Simulation summary

formula; space group; case; method; remark; result
SiF3–SiH2F in aqueous solution; -; reactant, before attack at the bond written as a dash; ωB97M-V/SMD//B3LYP-D4; -; "Wiberg bond index (WBI) for the Si-Si bond to the departing group 0.89; IAO atomic charge at the Si centre 1.68 e; IAO charge on the leaving Si 0.90 e; HOMO energy -11.337 eV; lowest unoccupied MO energy (orbital may be spatially diffuse) 0.451 eV"
SiH3Cl* dissociation to SiH2Cl* + H* on the (111) face of Si-terminated CoSi2 carrying 1.3 ⁱPr-amd per nm²; -; 1.49 nm² cell, iPr-amd: N,N'-diisopropylacetamidinate; r2SCAN+rVV10//rev-vdW-DF2; not checked against measurements; surface reaction energy ΔE, each adsorbate in its own cell -1.35 eV
one Zr atom on a free-standing InSe monolayer missing one Se atom from its upper face; -; adsorbed state for incidence from below; r2SCAN+rVV10; this method missed its lab check; h above the central plane of the sheet -3.51 Å
Pt(MeCp)Me3 adsorbed on bare GaN(10-10); -; molecular adsorbate, areal density 1.01 nm⁻²; r2SCAN+rVV10; "partly dissociated, with a bond stretched by over 18%; at best metastable, as a reacted form is lower in r2SCAN+rVV10"; "total Bader charge summed over the adsorbate atoms, net of nuclear charge -0.02 e; change in vacuum level on adsorption -0.69 eV"
β-Si3N4(0001) passivated by 6.0 OH and 6.0 NH per nm²; -; etch step (*N)2(*NH)SiF + HF(g) + NH3(g) → (*N)2SiF2···*NH2 + NH3(g) (HF adding across the Si-N back bond (to *NH), with NH3 as the proton's relay), cell area 1.50 nm²; HSE06-D3(BJ)//r2SCAN+rVV10; "r2SCAN+rVV10 missed its lab check on barriers; a lower path may exist; the surface is metastable, as it has a lower form"; "activation energy Ea, referenced to the adsorbed state 1.69 eV; transition-state energy relative to the separated reactants 0.33 eV; Ea,rev (from the adsorbed products) 0.86 eV; effective activation energy Ea,eff (largest uphill climb from any state to a later one, desorption included) 1.70 eV"
Si2 Ti1; Cmcm; Ti-site W (W_Ti); r²SCAN; -; "partial charge on tungsten from Bader analysis 0.26 e; μ(W) 0 μB; defect relaxation volume -1.4 Å³; minimum W-Si distance 2.59 Å; minimum W-Ti distance 3.37 Å"
non-crystalline In–Ga–Zn oxide with [In]:[Ga]:[Zn] = 2:1:3; -; "Zn atom (bonded to 4 O; 2.48 Å from the defect) at an O vacancy holding two H (charge +2; as one H on metal and a hydroxyl; the missing O was bonded to 3 In and 1 Zn; nearest metals In at 2.0 Å, Zn at 2.3 Å, In at 2.4 Å, In at 2.8 Å and Zn at 2.8 Å)"; r²SCAN; "not checked against measurements; a learned potential made the glass; without the cell's charged background, about 0.2 eV higher per unit of positive charge; with the core hole its sign may differ"; "Zn 1s binding energy shift without final-state effects, relative to the Zn average in the defect-free film 0.08 eV; initial-state ΔBE(Zn 1s) vs. the same atom without the defect 0.26 eV"
Ge; Fd-3m; 90° Shockley partial dislocation with an Fe interstitial, Burgers vector 1/6⟨112⟩, line along ⟨110⟩, glide plane (111), core structure: glide set, with the double-period reconstruction, one defect per 16.1 Å of line; HSE06 on r2SCAN geometries; "the same calculation in r2SCAN missed its lab check in Si; an electronic state is unsure"; "segregation energy to the dislocation for charge state +1, sign chosen so that positive means attraction 0.25 eV; segregation energy to the dislocation for charge state 0, sign chosen so that positive means attraction 0.75 eV"
clean rutile SnO2 (110) surface; -; ordered monolayer of the thiol C11H25NS (R-SH → RS* + H*, R = 11-aminoundecyl, H* on a surface anion), 3.11 molecules/nm², 2 per cell; rev-vdW-DF2; sensitive to the slab's thickness; "total number of gauche linkages in the tails 0 per cell; average number of bonds to the surface 1 per molecule; average S(molecule)–Sn(surface) bond distance 2.50 Å"
cyclo[C(CH2CH3)(O)CHCHCHCH]* + O* → cyclo[C(CH2CH3)(O)CHCCHCH]* + OH* on Ir(100); -; -; rev-vdW-DF2; not checked against measurements; surface reaction energy ΔE, each adsorbate in its own cell 0.28 eV
Co; Fm-3m; pair of carbon interstitials, supercell size: 108 sites; r²SCAN; "not checked against measurements; r2SCAN overstates cobalt's moment"; binding energy of the lowest-energy configuration found (positive = attractive) 0.158 eV
Ru substituting for Al at the Σ7 (321)[-111] symmetric tilt grain boundary in CsCl-type NiAl; -; substituting on the most open Al site, one solute atom per 0.92 nm²; r²SCAN; not checked against measurements; segregation energy E_seg (zero: solute substituting in bulk NiAl, negative: bound) -0.62 eV